First-principles data

## FeMo2 [P-3m1, no. 164]
EAM (force field) results
volume per atom: 14 Å^3/atom

## GeBiSbTe4 [R3m, no. 160]
PET-OMAD-S (machine-learned potential) results
remark: doubtful: it includes the strain energy of another functional's geometry
ΔEf: -0.2 eV per atom

## Zr2CSi [Pmc2_1, no. 26]
DFT (PBE) results
remark: doubtful: it includes the strain energy of another functional's geometry
ΔEf: -0.5 eV per atom

## TbLaTe6 [Amm2, no. 38], free-standing 2D crystal, 1-layer-thick film
PBE+D3(BJ) results
remark: not the ground state
ΔEf: -1.0 eV per atom